First-principles data

Compound & Symmetry & System & Method & Result \\
\hline
MoIrGe & F$\bar{4}$3m, No. 216 & at the lattice parameters of TiIrGe & DFT (r2SCAN) & density of states within about 0.2 eV of the Fermi level 0.791 states/eV per atom; mean Fermi velocity 3.552 10⁵ m/s; Drude plasma energy (mean over directions) 4.509 eV; resistivity times mean free path, ρλ (mean over directions) 9.695 10⁻¹⁶ Ω m² \\
SrPd$_2$GeP & I4mm, No. 107 & - & DFT (r2SCAN) & density of states within about 0.2 eV of the Fermi level 0.417 states/eV per atom \\
HfZrMoRh & P4mm & at 9 GPa & DFT (r2SCAN) & density of states within about 0.2 eV of the Fermi level 0.771 states/eV per atom; mean Fermi velocity 3.527 10⁵ m/s \\
MoIr$_5$ & Cmmm, No. 65 & P = 4 GPa & DFT (PBEsol) & density of states within about 0.2 eV of the Fermi level 0.719 states/eV per atom \\
TaGe2 & Fddd & - & DFT (LDA) & density of states within about 0.2 eV of the Fermi level 0.388 states/eV per atom \\
VIr & Pmma, No. 51 & - & DFT (LDA) & density of states within about 0.2 eV of the Fermi level 1.358 states/eV per atom; mean Fermi velocity 2.866 10⁵ m/s \\
Cu$_2$Si & Fm$\bar{3}$m, No. 225 & at the lattice parameters of Cu$_2$Ge & SCAN & density of states within about 0.2 eV of the Fermi level 0.372 states/eV per atom; mean Fermi velocity 10.75 10⁵ m/s \\
BaNi$_3$ & R$\bar{3}$m, No. 166 & -1% [0001] uniaxial strain & DFT (r2SCAN) & density of states within about 0.2 eV of the Fermi level 0.803 states/eV per atom; mean Fermi velocity 3.180 10⁵ m/s; energy relative to the unstrained cell 0.759 meV/atom; uniaxial stress, positive in tension -1.284 GPa \\
SnSi4 & Imma & on the lattice of GeSi4 & mTASK & density of states within about 0.2 eV of the Fermi level 0.067 states/eV per atom \\
palladium monosilicide (PdSi) & P4/nmm, No. 129 & - & DFT (PBEsol) & density of states within about 0.2 eV of the Fermi level 0.246 states/eV per atom; mean Fermi velocity 7.034 10⁵ m/s \\
FeCuS & P4/nmm, No. 129 & - & MS-B86bl & density of states within about 0.2 eV of the Fermi level 0.444 states/eV per atom \\
SrAg$_5$ & P6/mmm, No. 191 & biaxially strained by +3% in the (11$\bar{2}$0) plane, cell otherwise fixed & LAK & density of states within about 0.2 eV of the Fermi level 0.403 states/eV per atom \\